Calculated properties

RuPb2GeO6 (I4/m)
functional: PBEsol
volume: 11.8 A^3/atom

ordered Ge0.625Si0.375 (R3m), +0.75% uniaxial strain parallel to [0001]
functional: PBEsol
volume: 21.7 A^3/atom